DFT results

| Formula | Theory | Remark | Thermochemical threshold energy at 0 K [eV] |
|---|---|---|---|
| the gas-phase dissociative ionization e⁻ + SbH2 → SbH + H⁺ + 2 e⁻ | CCSD(T)//ωB97X-D3(BJ) | not checked against measurements | 16.17 |
| gas-phase ion-pair formation e⁻ + TeCl(OEt) → TeCl⁻ + OEt⁺ (rearranged) + e⁻ | r2SCAN-D4//ωB97X-D3(BJ) | not checked against measurements | 6.26 |